compound  symmetry  system  theory  remark  phonon-limited resistivity at 295 K (along a) [μΩ cm]  phonon-limited resistivity at 295 K (along b) [μΩ cm]  phonon-limited resistivity at 295 K (along c) [μΩ cm]  phonon-limited resistivity at 295 K (averaged over directions) [μΩ cm]
Lu2Ni2In  Cmmm, orthorhombic  in the setting with a < b  r2SCAN with spin–orbit coupling + Boltzmann transport  the same calculation in r2SCAN missed its lab check  10.8  35.4  12.9  15.1